{"formula": "KRbGa2F6", "sg": "P1, #1", "xc": "DFT-PBEsol", "remark": "doubtful", "harmonic mean of the directional hole effective masses [m₀]": 5.059}
{"formula": "Hf2ZrS2Se4", "sg": "P3m1", "xc": "MS1", "harmonic mean of the directional hole effective masses [m₀]": 0.284}
{"formula": "CsTlIn2Cl4", "sg": "P2/m, #10", "xc": "r2SCAN+rVV10", "remark": "doubtful", "harmonic mean of the directional hole effective masses [m₀]": 1.382}
{"formula": "HfTi2SiC4", "sg": "P3m1", "xc": "TASK", "harmonic mean of the directional hole effective masses [m₀]": 1.176}
{"formula": "CaAgCl3", "sg": "P-31m, #162", "xc": "DFT-r2SCAN", "remark": "doubtful", "harmonic mean of the directional hole effective masses [m₀]": 1.405}
{"formula": "YAgO2", "sg": "P2/m, #10", "xc": "rMS-RPBEl", "harmonic mean of the directional hole effective masses [m₀]": 1.497}
{"formula": "Ba2AuO2F", "sg": "R-3m, #166", "xc": "PBEsol+D3", "remark": "doubtful", "harmonic mean of the directional hole effective masses [m₀]": 3.354}
{"formula": "YLuAl2O6", "sg": "R-3, #148", "xc": "DFT-r2SCAN", "harmonic mean of the directional hole effective masses [m₀]": 1.318}